{"formula": "monoclinic sodium carbonate", "sg": "No. 12", "case": "(100) in-plane biaxial strain of +1.2%", "xc": "r²SCAN", "CBM effective mass [m₀]": 0.61}
{"formula": "orthorhombic Bi₂TeO₆", "sg": "No. 64", "xc": "rev-vdW-DF2", "CBM effective mass [m₀]": 0.46}
{"formula": "trigonal In₇GaN₈", "sg": "No. 156", "xc": "LAK", "CBM effective mass [m₀]": 0.06}
{"formula": "tetragonal Ba₂ZrPbO₆", "sg": "No. 87", "case": "(001) in-plane biaxial strain of +1.6%", "xc": "r²SCAN", "CBM effective mass [m₀]": 0.37}
{"formula": "trigonal CsLiSO", "sg": "No. 156", "xc": "revPBE", "CBM effective mass [m₀]": 0.68}
{"formula": "Zr₂SSe₃", "case": "sheet", "xc": "LDA", "CBM effective mass [m₀]": 0.31}
{"formula": "tetragonal PbSrTi₂O₆", "sg": "No. 99", "case": "in the BaSrTi₂O₆ lattice", "xc": "r²SCAN", "remark": "doubtful", "CBM effective mass [m₀]": 0.74}
{"formula": "monoclinic bismuth monobromide", "sg": "No. 12", "xc": "LDA", "CBM effective mass [m₀]": 0.15}